{"compound": "CaCoN", "space_group": "P4/mmm", "method": "r2SCAN", "calculated bandgap energy [eV]": 0.2}
{"compound": "Y₂Os₃Ir", "space_group": "R3̄m", "method": "r2SCAN", "magnetic moment per atom [μB per atom]": 0.0}